Calculations on Ba$_4$Au$_3$Br (Cmmm, #65) with r2SCAN yield an elastic constant (C44) of 8.6 GPa, an elastic constant (C55) of 21.5 GPa and an elastic constant (C66) of 8.0 GPa.
With r2SCAN, we obtain for Hf$_2$Al$_3$Ge$_3$ (P-4m2, #115) an elastic constant (C11) of 210 GPa, an elastic constant (C12) of 102 GPa, an elastic constant (C13) of 54.5 GPa, an elastic constant (C33) of 183 GPa, an elastic constant (C44) of 14.0 GPa and an elastic constant (C66) of 89.7 GPa.
With r2SCAN, we obtain for Rb$_2$NbF$_6$ (P-3m1, #164) an elastic constant (C11) of 50.4 GPa, an elastic constant (C12) of 23.3 GPa, an elastic constant (C13) of 20.8 GPa, an elastic constant (C33) of 44.0 GPa, an elastic constant (C44) of 18.0 GPa and an elastic constant (C14) of -2.4 GPa.
Calculations on SrScPO (Pmc21) with r2SCAN (remark: elastically unstable) yield an elastic constant (C11) of 84.8 GPa, an elastic constant (C12) of 60.4 GPa, an elastic constant (C13) of 36.2 GPa, an elastic constant (C22) of 61.0 GPa, an elastic constant (C23) of 30.3 GPa and an elastic constant (C33) of 133 GPa.
With r2SCAN, we obtain for La2RuCu (Amm2) an elastic constant (C11) of 72.6 GPa, an elastic constant (C12) of 56.5 GPa, an elastic constant (C13) of 55.5 GPa, an elastic constant (C22) of 85.2 GPa, an elastic constant (C23) of 49.8 GPa and an elastic constant (C33) of 55.5 GPa.
Calculations on CuZn$_3$Ga (Cmcm, #63) with r2SCAN yield an elastic constant (C11) of 165 GPa, an elastic constant (C12) of 78.6 GPa, an elastic constant (C13) of 81.6 GPa, an elastic constant (C22) of 181 GPa, an elastic constant (C23) of 54.6 GPa and an elastic constant (C33) of 98.3 GPa.
With r2SCAN, we obtain for Sc$_5$Rh$_4$Ag (P4/mmm, #123) an elastic constant (C11) of 222 GPa, an elastic constant (C12) of 85.9 GPa, an elastic constant (C13) of 89.9 GPa, an elastic constant (C33) of 194 GPa, an elastic constant (C44) of 53.6 GPa and an elastic constant (C66) of 46.3 GPa.
Calculations on Sr$_2$Ru$_2$Ga$_3$ (C2/m, #12) with r2SCAN yield an elastic constant (C11) of 103 GPa, an elastic constant (C12) of 32.2 GPa, an elastic constant (C13) of 37.3 GPa, an elastic constant (C22) of 129 GPa, an elastic constant (C23) of 93.0 GPa and an elastic constant (C33) of 129 GPa.
Calculations on GaAlTeO$_6$ (P4$_2$nm, #102) with r2SCAN yield an elastic constant (C11) of 305 GPa, an elastic constant (C12) of 174 GPa, an elastic constant (C13) of 144 GPa, an elastic constant (C33) of 487 GPa, an elastic constant (C44) of 134 GPa and an elastic constant (C66) of 217 GPa.
Calculations on Sc$_5$Ge$_2$Se$_2$ (Cmce, #64) with r2SCAN yield an elastic constant (C44) of 48.7 GPa, an elastic constant (C55) of 46.5 GPa and an elastic constant (C66) of 28.9 GPa.
With r2SCAN+rVV10, we obtain for TiTaSe$_4$ (P2/m, #10) an elastic constant (C44) of 6.6 GPa, an elastic constant (C55) of 6.3 GPa, an elastic constant (C66) of 52.0 GPa, an elastic constant (C15) of 0.7 GPa, an elastic constant (C25) of -0.8 GPa and an elastic constant (C35) of 0.2 GPa.
Calculations on BaIr$_2$Cu (R3m, #160) with r2SCAN yield an elastic constant (C11) of 268 GPa, an elastic constant (C12) of 105 GPa, an elastic constant (C13) of 18.0 GPa, an elastic constant (C33) of 135 GPa, an elastic constant (C44) of 9.4 GPa and an elastic constant (C14) of 5.1 GPa.
Calculations on Ba5Nb2O9(O2) (C2/c) with r2SCAN yield an elastic constant (C46) of 4.0 GPa.
Calculations on SrBiAs (P2$_1$/m, #11) with r2SCAN+rVV10 yield an elastic constant (C44) of 12.4 GPa, an elastic constant (C55) of 24.9 GPa, an elastic constant (C66) of 32.5 GPa, an elastic constant (C15) of -3.8 GPa, an elastic constant (C25) of -0.4 GPa and an elastic constant (C35) of 0.9 GPa.
Calculations on C12H6F2N2O4Zn (Fdd2) with r2SCAN+rVV10 yield an elastic constant (C11) of 52.2 GPa, an elastic constant (C12) of 10.7 GPa, an elastic constant (C13) of 26.8 GPa, an elastic constant (C22) of 25.4 GPa, an elastic constant (C23) of 9.9 GPa and an elastic constant (C33) of 23.0 GPa.
Calculations on La$_5$Sn$_2$O$_{12}$ (C2/m, #12) with r2SCAN yield an elastic constant (C44) of 43.6 GPa, an elastic constant (C55) of 50.7 GPa, an elastic constant (C66) of 43.7 GPa, an elastic constant (C15) of 4.3 GPa, an elastic constant (C25) of 2.4 GPa and an elastic constant (C35) of 0.8 GPa.